First-principles data

optB86b-vdW gives Rh2SbAsSe2 [P21] (remark: doubtful: it includes the strain energy of another functional's geometry) a formation energy referenced to the P213 phases of RhSbSe and RhAsSe of 23.01 meV/atom.